First-principles data

r²SCAN gives Co4TaYB4 (P4/mmm, No. 123) a per-atom electron population of the occupied Y(4d) states of 2.1, a centroid of the occupied Y 4d PDOS (E_F = 0) of -3.02 eV, a per-atom electron population of the occupied Ta(5d) states of 3.8, a centroid of the occupied Ta 5d PDOS (E_F = 0) of -3.61 eV, a per-atom electron population of the occupied Co(3d) states of 7.8 and a centroid of the occupied Co 3d PDOS (E_F = 0) of -2.35 eV.
r²SCAN gives Rh3AuAl4 (P4/mmm) a per-atom electron population of the occupied Rh(4d) states of 8.5, a centroid of the occupied Rh 4d PDOS (E_F = 0) of -3.47 eV, a per-atom electron population of the occupied Au(5d) states of 9.6, a centroid of the occupied Au 5d PDOS (E_F = 0) of -5.96 eV, a per-atom electron population of the occupied Al(3p) states of 2.1 and a centroid of the occupied Al 3p PDOS (E_F = 0) of -4.86 eV.
r2SCAN+rVV10 predicts that In2TlBr4 (C2/m, No. 12) has a per-atom electron population of the occupied Br(4p) states of 5.3 and an occupied Br 4p band center relative to the valence band maximum of -2.58 eV.
r²SCAN predicts that Co2VYSb2 (Pmn2_1, No. 31) has a per-atom electron population of the occupied Sb(5s) states of 1.5, an occupied Sb 5s band center relative to the valence band maximum of -9.88 eV, a per-atom electron population of the occupied Sb(5p) states of 3.7 and an occupied Sb 5p band center relative to the valence band maximum of -3.33 eV.
r²SCAN predicts that AlSmSrO4 (I4mm, No. 107) has a per-atom electron population of the occupied Sm(5d) states of 1.3, an occupied Sm 5d band center relative to the valence band maximum of -2.25 eV, a per-atom electron population of the occupied Al(3p) states of 0.6, an occupied Al 3p band center relative to the valence band maximum of -3.58 eV, a per-atom electron population of the occupied O(2p) states of 5.1 and an occupied O 2p band center relative to the valence band maximum of -1.83 eV.
r²SCAN gives SrBi2ZrO6 (R3) a per-atom electron population of the occupied O(2p) states of 5.0 and an occupied O 2p band center relative to the valence band maximum of -2.24 eV.
r²SCAN gives LaPt4Zn (P-6m2) a per-atom electron population of the occupied La(5d) states of 2.1, a centroid of the occupied La 5d PDOS (E_F = 0) of -3.39 eV, a per-atom electron population of the occupied La(4f) states of 0.2, a centroid of the occupied La 4f PDOS (E_F = 0) of -2.27 eV, a per-atom electron population of the occupied Pt(5d) states of 9.0 and a centroid of the occupied Pt 5d PDOS (E_F = 0) of -3.35 eV.
r²SCAN predicts that OsGaSrO5 (C2/c, No. 15) has a per-atom electron population of the occupied Ga(4s) states of 0.5, an occupied Ga 4s band center relative to the valence band maximum of -6.95 eV, a per-atom electron population of the occupied Ga(4p) states of 0.8, an occupied Ga 4p band center relative to the valence band maximum of -4.65 eV, a per-atom electron population of the occupied Os(5d) states of 5.2 and an occupied Os 5d band center relative to the valence band maximum of -4.29 eV.
r²SCAN predicts that Sr8GaSn2 (C2/m) has a per-atom electron population of the occupied Ga(4s) states of 1.7, a centroid of the occupied Ga 4s PDOS (E_F = 0) of -5.72 eV, a per-atom electron population of the occupied Ga(4p) states of 3.5, a centroid of the occupied Ga 4p PDOS (E_F = 0) of -1.03 eV, a per-atom electron population of the occupied Sn(5s) states of 1.7 and a centroid of the occupied Sn 5s PDOS (E_F = 0) of -7.09 eV.
r2SCAN+rVV10 predicts that DyCsSiS4 (P2_12_12_1, No. 19) has a per-atom electron population of the occupied Cs(5p) states of 6.0, an occupied Cs 5p band center relative to the valence band maximum of -7.34 eV, a per-atom electron population of the occupied Dy(5d) states of 1.7, a per-atom electron population of the occupied Si(3p) states of 2.2, a per-atom electron population of the occupied S(3p) states of 4.8 and an occupied S 3p band center relative to the valence band maximum of -1.79 eV.
r2SCAN+U gives KCoCrF6 (P-1) a per-atom electron population of the occupied F(2p) states of 5.7 and an occupied F 2p band center relative to the valence band maximum of -4.31 eV.
r²SCAN gives RuEu6O12 (R-3, No. 148) a per-atom electron population of the occupied Eu(5d) states of 1.1, a centroid of the occupied Eu 5d PDOS (E_F = 0) of -2.99 eV, a per-atom electron population of the occupied Eu(4f) states of 6.2, a centroid of the occupied Eu 4f PDOS (E_F = 0) of -1.06 eV, a per-atom electron population of the occupied Ru(4d) states of 5.5 and a centroid of the occupied Ru 4d PDOS (E_F = 0) of -4.31 eV.